First-principles data

Task: estimate the r2SCAN result for Zr3Rh2PdAl3 (space group P-62m).
Answer: modulus of elasticity in shear 58.5 GPa, Young's modulus E 156 GPa, Poisson's ratio σ 0.33, ρ_calc 7.11 g cm⁻³, incompressibility K 155 GPa and universal anisotropy index A^U 1.3

Q: What does r2SCAN give for La3CoGe3 (space group C2/m)?
A: The avg. Bader charge (La) is 1.29 e, the avg. Bader charge (Co) is -0.31 e and the avg. Bader charge (Ge) is -1.18 e.